Computed values

Task: estimate the DFT-r2SCAN result for a 2D sheet of TaSSe (remark: doubtful).
Answer: electron work function 5.84 eV

Task: estimate the r2SCAN+D3(BJ) result for the (11-20) facet of zirconium niobium aluminum carbide Zr3NbAl2C2 (P3m1) (t_film = 6.5 Å).
Answer: electron work function 3.00 eV